Within r2SCAN, a (001) slab of CoPSe (space group Pbca) (outermost layer Se, subsurface Co) is found to have an outer atoms move out from slab middle (Se) of -0.05 Å.

A (11-2) slab of Sc6CP2Se3 (space group C2/m) (outermost layer Sc, subsurface Sc4CP2Se3) was studied in r2SCAN, where its outer atoms move out from slab middle (Sc) equals -0.36 Å.

Within r2SCAN, a (010) slab of In3Rh2Y2 (space group C2/m) (outermost layer In3Rh2Y2, subsurface In3Rh2Y2) is found to have an outer atoms move out from slab middle (In) of 0.12 Å, an outer atoms move out from slab middle (Y) of -0.12 Å and an outer atoms move out from slab middle (Rh) of -0.22 Å.

A (001) slab of TiGe2 (space group Cmcm) (outermost layer half a plane of TiGe2, subsurface TiGe2) was studied in r2SCAN, where its outer atoms move out from slab middle (Ti) equals -0.26 Å and its outer atoms move out from slab middle (Ge) equals 0.03 Å.

Within r2SCAN, a (101) slab of AgTh2 (space group I4/mcm) (outermost layer Th, subsurface Ag) is found to have an outer atoms move out from slab middle (Th) of -0.21 Å.

A (010) slab of VAs (space group Cmcm) (outermost layer As, subsurface 2 V) was studied in r2SCAN, where its outer atoms move out from slab middle (As) equals 0.02 Å.

Within r2SCAN, the (10-11) surface of HoHg3 (space group P63/mmc) (ending in 2 Hg over HoHg) is found to have an outer atoms move out from slab middle (Hg) of -0.04 Å.

Within r2SCAN, a (100) slab of B20 RhSi (space group P2_13) (outermost layer RhSi, subsurface RhSi) is found to have an outer atoms move out from slab middle (Si) of -0.14 Å and an outer atoms move out from slab middle (Rh) of -0.13 Å.

A (100) slab of CuZr4P (space group P4/mcc) (outermost layer half a plane of Cu, subsurface Zr) was studied in r2SCAN, where its outer atoms move out from slab middle (Cu) equals -0.07 Å.

Within r2SCAN, the (105) surface of La5Ag4Zn (space group P4/mmm) (ending in La5Ag4Zn over La5Ag4Zn) is found to have an outer atoms move out from slab middle (La) of -0.04 Å, an outer atoms move out from slab middle (Ag) of -0.20 Å and an outer atoms move out from slab middle (Zn) of -0.12 Å.

A (0001) slab of ZrPbO3 (space group R-3) (outermost layer Pb, subsurface 3 O) was studied in r²SCAN+rVV10, where its outer atoms move out from slab middle (Pb) equals -0.01 Å.

Within r2SCAN, a (0001) slab of PtMg2Si (space group P6_3/mmc) (outermost layer Mg, subsurface PtSi) is found to have an outer atoms move out from slab middle (Mg) of -0.09 Å.

Within r2SCAN, a (010) slab of Ni8Co3 (space group C2/m) (outermost layer Ni8Co3, subsurface Ni8Co3) is found to have an outer atoms move out from slab middle (Ni) of -0.05 Å and an outer atoms move out from slab middle (Co) of -0.01 Å.

A (001) slab of FeCsCl4 (space group Pnma) (outermost layer Cl, subsurface Cl and CsCl2) was studied in r²SCAN+U+rVV10, where its outer atoms move out from slab middle (Cl) equals 0.10 Å.

A (100) slab of VLa3O6 (space group Cmc2_1) (outermost layer half a plane of O, subsurface La, half a plane of O and LaVO2) was studied in r²SCAN+U, where its outer atoms move out from slab middle (O) equals -1.16 Å.

Within r2SCAN, a (0001) slab of Y2S3O12 (space group R-3c) (outermost layer Y, subsurface 3 O) is found to have an outer atoms move out from slab middle (Y) of -0.69 Å.